Simulation summary

PbSi23Se48 (C2, no. 5), gap: HSE06, wavelength: 589, thickness: 500; r²SCAN; calculated Kane energy EP of the lowest direct interband transition 0.00 eV
Re3Se4Cl (P-1, no. 2), gap: G0W0, wavelength: 589, thickness: 500; r2SCAN+rVV10; calculated Kane energy EP of the lowest direct interband transition 0.81 eV
chalcopyrite AgGaSe2, gap: HSE06, wavelength: 589, thickness: 500; r²SCAN; calculated Kane energy EP of the lowest direct interband transition 2.69 eV
cubic spinel CoFe2O4, gap: HSE06, wavelength: 589, thickness: 500; r2SCAN+U; calculated Kane energy EP of the lowest direct interband transition 0.11 eV
Tl3LaO6 (P2_1/m, no. 11), gap: HSE06, wavelength: 589, thickness: 500; r²SCAN; calculated Kane energy EP of the lowest direct interband transition 1.23 eV
BaCu2O2 (I4_1/amd, no. 141), gap: HSE06, wavelength: 589, thickness: 500; r²SCAN; calculated Kane energy EP of the lowest direct interband transition 0.00 eV